Computed values

Crystal, Symmetry, Case, Functional, Remark, Formation energy relative to that of interstitial O next to a vacancy of Al [eV]
PdAl, P2₁3, O at a vacancy of Pd near Pd on Al's site, DFT (PBEsol), not checked against measurements, -0.50